Computed values

crystal  symmetry  system  theory  remark  result
orthorhombic Ti-W compound TiW  Cmmm  -  PBE+rVV10L  doubtful: it includes the strain energy of another functional's geometry  formation energy per atom -0.01 eV/atom
trigonal InGa$_3$Se$_2$S$_2$  P3m1  -  PET-OMat-S+D3(BJ) (machine-learned potential)  -  bulk modulus B 29 GPa
tetragonal Al$_3$As$_2$Bi  I$\bar{4}$m2  (100)-oriented surface, 4.2 Å film  RPBE  -  calculated direct band gap 1.241 eV
BiSbTe3  R3m  sheet, 1 layer  PET-OMAD-S+D3(BJ) (machine-learned potential)  -  energy of cleavage 0.75 J m⁻²